compound, method, remark, high-frequency dielectric constant, static dielectric constant ε0
"melt-quenched amorphous Al₂O₃-TiO₂-HfO₂ (22.8 mol% TiO₂ and 14.6 mol% HfO₂, balance Al₂O₃)", r²SCAN+rVV10, a learned potential made the glass, 3.41, 12.5
melt-quenched amorphous Se₅₃Ge₂₉Sb₁₈, r²SCAN+rVV10, a learned potential made the glass, 10.6, 21.6
melt-quenched amorphous SiO₂-Na₂O (molar ratio 78.8:21.2), r²SCAN+rVV10, a learned potential made the glass, 2.20, 5.81
melt-quenched amorphous La₂O₃-doped SiO₂ (13 mol% La₂O₃), r²SCAN+rVV10, a learned potential made the glass, 2.63, 7.73
amorphous Ge32Si26Ti22Ta20 oxide, r²SCAN+rVV10, a learned potential made the glass, 3.23, 9.14
amorphous Zr53Hf47 oxide, r²SCAN+rVV10, a learned potential made the glass, 4.59, 22.6
melt-quenched amorphous Ge₄₇Se₃₁Te₂₂, r²SCAN+rVV10, a learned potential made the glass, 14.4, 26.4
melt-quenched amorphous S₅₈Si₂₆Ag₁₆, r²SCAN+rVV10, a learned potential made the glass, 5.44, 9.41
melt-quenched amorphous Se₇₅Ge₁₇As₈, r²SCAN+rVV10, a learned potential made the glass, 6.55, 8.92
amorphous As47Se53, r²SCAN+rVV10, a learned potential made the glass, 8.37, 11.6
amorphous Ti48Ta25Hf7Te20 oxide, r²SCAN+rVV10, a learned potential made the glass, 4.70, 21.9
amorphous Y29Hf28Al25La18 oxide, r²SCAN+rVV10, a learned potential made the glass, 3.83, 19.4
melt-quenched amorphous ZnO-Ga₂O₃ (molar ratio 77.3:22.7), r²SCAN+rVV10, a learned potential made the glass, 3.84, 11.6
melt-quenched amorphous Ge₄₇Se₃₄Ga₁₉, r²SCAN+rVV10, a learned potential made the glass, 13.8, 18.7
melt-quenched amorphous N₀.₅Si₀.₄H₀.₁ (mass density 2.869 g cm⁻³), r²SCAN+rVV10, a learned potential made the glass, 4.39, 8.61
amorphous B42Al39Ba19 oxide, r²SCAN+rVV10, a learned potential made the glass, 2.55, 7.77
amorphous C38H33Si29 at 2.379 g/cm³, r²SCAN+rVV10, a learned potential made the glass, 5.47, 7.79
melt-quenched amorphous Si₀.₆Mg₀.₄O₀.₇N₀.₆, r²SCAN+rVV10, a learned potential made the glass, 3.22, 8.48
melt-quenched amorphous ZrO₂-Al₂O₃ (molar ratio 75.8:24.2), r²SCAN+rVV10, a learned potential made the glass, 4.12, 18.8
melt-quenched amorphous Se₄₁Ge₃₂Sb₂₇, r²SCAN+rVV10, a learned potential made the glass, 16.5, 29.4
amorphous B54N46 at 2.716 g/cm³, r²SCAN+rVV10, a learned potential made the glass, 5.58, 9.66
melt-quenched amorphous Si₀.₆₅La₀.₃₅O₀.₄₈N₀.₉, r²SCAN+rVV10, a learned potential made the glass, 4.31, 16.1
amorphous Sn55Ga25Si20 oxide, r²SCAN+rVV10, a learned potential made the glass, 3.70, 11.9
"melt-quenched amorphous HfO₂-ZrO₂-TiO₂ (34 mol% ZrO₂ and 13 mol% TiO₂, balance HfO₂)", r²SCAN+rVV10, a learned potential made the glass, 4.62, 21.9
melt-quenched amorphous SiO₂-BaO-TiO₂ (molar ratio 50:33:17), r²SCAN+rVV10, a learned potential made the glass, 2.98, 11.1
melt-quenched amorphous Se₆₈S₂₅Ge₇, r²SCAN+rVV10, a learned potential made the glass, 6.38, 7.41
melt-quenched amorphous SnO₂-MgO-Ga₂O₃ (molar ratio 66.3:30.1:3.6), r²SCAN+rVV10, a learned potential made the glass, 3.92, 13.7
amorphous Al80B20 oxide, r²SCAN+rVV10, a learned potential made the glass, 2.74, 7.57
amorphous Hf75Si9Zr9Ta7 oxide, r²SCAN+rVV10, a learned potential made the glass, 4.29, 19.1
melt-quenched amorphous SiO₂-K₂O-P₂O₅ (molar ratio 66.7:16.7:16.7), r²SCAN+rVV10, a learned potential made the glass, 2.18, 5.35
melt-quenched amorphous Al₂O₃-TiO₂-ZrO₂-La₂O₃ (molar ratio 19.1:35.5:32.9:12.5), r²SCAN+rVV10, a learned potential made the glass, 4.26, 21.2
melt-quenched amorphous ZrO₂-Ta₂O₅ (molar ratio 75:25), r²SCAN+rVV10, a learned potential made the glass, 4.66, 22.8